DFT-r2SCAN run on orthorhombic Al3In3P2As3Sb (Pmm2) finished: formation energy = -0.4 eV/atom